Calculated properties

interstitial C near the interface of nitrided SiO2 on 4H-SiC(11-20), 0.9 Å into the 4H-SiC from interface 2, bonded to 1 O at charge +2, bonded to 1 N + 3 Si at charge -2 by HSE06 (remark: one site in one model; its depth differs with its charge) → net spin moment (charge state +2) 0.00 μB, length of the C atom's shortest bond, to O (charge state +2) 1.142 Å, intrinsic atomic orbital (IAO) charge of the C atom (charge state +2) 0.44 e